Computed values

r²SCAN+rVV10 gives the reaction Si-O + CH3OH → Si-OCH3 + H-O of one molecule with one Si-O bond in carbon-doped oxide (SiCOH) with two CH3 for every three Si (amorphous Si27C18O45H54 model) (at one 1.62 Å bond picked as typical, with the attacked Si bonded to 4 O, and the leaving O to 2 Si at an angle of 145° to the bond) (remark: this method missed its lab check on reaction energies; the glass is a bond-switching model) a reaction free energy ΔG (T = 25 °C, p = 1 bar for each gas) of 0.62 eV, a reaction free energy ΔG (T = 400 °C, p = 1 bar for each gas) of 1.26 eV and a reaction free energy ΔG (T = 900 °C, p = 1 bar for each gas) of 2.05 eV.

r²SCAN+rVV10 predicts that a C atom (bonded to H, O and 2 C) of gaseous isopropoxodimethylgallium (GaMe2(OiPr)) (isolated molecule) has a bonded C–H distance of 1.10 Å, a bonded C–O distance of 1.42 Å and a length of the C–C bond of 1.52 Å.

RPBE ΔSCF on r²SCAN+rVV10 geometries predicts that an N atom (in C5H16NSi2; bonded to H and 2 Si, and to Ru of the surface) of reacted SiMe3(NHSiMe3) (split into C5H16NSi2 (on Ru) and CH3 (on Ru)) on pristine Ru(0001) (coverage 0.99 per nm²) (remark: not checked against measurements; other products may be lower) has a core-level N 1s binding-energy shift (relative to N bonded to H and 2 Si in gaseous SiMe3(NHSiMe3), after adding the adsorbate-free surface's work function) of -0.20 eV.

binary-encounter-Bethe (BEB) theory on Hartree-Fock orbitals with an ωB97M-V threshold gives gaseous C2F3Br (name: bromotrifluoroethylene) (remark: not checked against measurements) a peak total electron-impact ionisation cross-section of 9.13 Å² and a position of the maximum in the electron ionisation cross-section of 94 eV.

r²SCAN ΔSCF on r²SCAN+rVV10 geometries gives a C atom (bonded to 3 H and N; one of 6 alike) of intact adsorbed SiH(NMe2)3 on clean (110) surface of NiAl (coverage 1.08 per nm²) (remark: not checked against measurements; at best metastable, as a reacted form is lower; the hole is probably overscreened in this small cell) a ΔEB(C 1s) relative to gas-phase 3DMAS (C bound to 3 H and N), with Φ of the adsorbate-free surface added to the adsorbate's EB of -0.02 eV and a final-state (screening) part of the C 1s shift (relative to C bonded to 3 H and N in gaseous SiH(NMe2)3, after adding the adsorbate-free surface's work function) of -2.06 eV.

DFT (PBEsol) gives interstitial Ru (Ru_{i}) in AlN (in the lowest form on its migration path) (remark: a rival form or path lies close; not checked against measurements) a charge-state +2 relaxation volume, Fermi level pinned to the valence band edge of 11.2 Å³ and a relaxation volume of the defect with charge +2, electron chemical potential at the CBM of 24.4 Å³.

detailed balance with unit sticking on RPBE//rev-vdW-DF2 gives AlF3_ads on rhodium (211) (remark: the same calculation in rev-vdW-DF2 missed its lab check on binding energies) a common logarithm of the desorption rate coefficient k_des in s⁻¹ at 200 °C of 7.4, a common logarithm of the desorption rate coefficient k_des in s⁻¹ at 300 °C of 8.8 and a common logarithm of the desorption rate coefficient k_des in s⁻¹ at 400 °C of 9.8.

ωB97M-V/C-PCM//B3LYP-D4 predicts that the aqueous reaction with reactants Si(OH)3(OCH3) and HF and products CH3OH and SiF(OH)3 (undissociated molecules at 1 mol/L in pure water, no explicit solvent) (remark: checked against only a few measurements) has a G(products) − G(reactants) at 25 °C of -41.1 kJ/mol.

ωB97X-D3(BJ) gives gaseous SiF2(NHtBu)⁻ (singlet, anion of: (tert-butylamido)difluorosilicon) a minimum Si–F distance between central atom and ligand of 1.686 Å, a maximum Si–F distance (central atom to ligand) of 1.699 Å, a distance between the silicon and nitrogen atoms of 1.792 Å, a F–Si–F interatomic angle of 94 ° and a bond angle ∠(F–Si–N) of 100 °.

rev-vdW-DF2 on r²SCAN+rVV10 geometries predicts that one CO2 molecule in glassy SiO2 (at one cell's bottleneck, in a ring of 9 Si and 9 O atoms, centred 2.4 Å from the nearest atom of the undisturbed glass, closest contact C to O 2.53 Å) (remark: not checked against measurements; a learned potential made the glass) has an activation energy for permeation, from the gas phase to the top of the easiest path through the glass of 0.05 eV and an ETS − E_min for diffusion (TS: highest point of the easiest path through the glass, min: lowest-energy site) of 0.46 eV.

LDA on rescaled PBEsol geometries predicts that the (2 2 -1) free surface of RuAl (Pm-3m, no. 221) (unreconstructed, vicinal to (110), second lowest-energy edge termination in PBEsol at midway chemical potentials, whose least coordinated atom is Ru with 7 neighbours, with 0.5 fewer Al atoms per period than the crystal and its terraces would have) (remark: not checked against measurements) has a surface energy per unit area (chemical potentials midway between the pure elements' limits) of 3.53 J/m².

LAK on r²SCAN geometries predicts that SiGe:C (F-43m, N_C = 2.2×10²⁰ cm⁻³, 0.926% of Si sites) (ordered alloy, periodic array of neutral dopants, at the undoped r2SCAN lattice, no spin-orbit coupling) (remark: not checked against measurements) has a conduction valley offset ΔEL from the band edge (undoped host) of 0.451 eV and a doping shift ΔEL − ΔEc of the CB valley at L relative to the band edge of -0.061 eV.

PBEsol ΔSCF on r²SCAN geometries gives an O atom (bonded to 1 Si at 1.73 Å and 3 Hf at 2.26 to 2.27 Å; bonded to the added Si; 4.4 Å into the monoclinic HfO2(010) from the electrode's outer plane) at Si on Hf's site (3.4 Å into the monoclinic HfO2(010) from the electrode's outer plane) in a stack of monoclinic HfO2(010) between TiN(001) electrodes with 7.5 more O per nm² (remark: atoms' shifts narrowly missed their lab check; one small model of the interface) an O 1s core-level shift (CLS) referenced to the same atom in the defect-free cell of 1.15 eV, a contribution of initial-state effects to the oxygen 1s XPS shift compared with the same atom without the defect of 0.86 eV and a screening part of the defect-induced O 1s core-level shift (same atom, with vs. without the defect) of 0.29 eV.

RPBE on rescaled rev-vdW-DF2 geometries gives Cl_Si in CoSi(100) (Co/Si-terminated, site depth 0.6 Å) (Cl relaxes off the site) (remark: the same calculation in rev-vdW-DF2 missed its lab check on pure metals; reference state: run without spin, though it may be magnetic) a ΔE_seg (this site minus the equivalent site at 4.4 Å depth) of -3.88 eV.

ωB97X-D3(BJ) gives gaseous Te(SiMe3)F⁺ (doublet, cation of: fluoro(trimethylsilyl)tellurium) a ZPE of 3.105 eV.

HSE06 hybrid DFT gives a vacancy of P in zinc-blende InP (F-43m) (net spin 0 μB at charge +1 and 1 μB at charge 0) (remark: one charge is never the lowest (negative U); such energies were too low in their lab check) a vertical absorption energy for exciting an electron from the defect at charge 0 to the conduction band of 0.48 eV and an Eem^vert (h⁺ capture, initial q = 0) of 0.87 eV.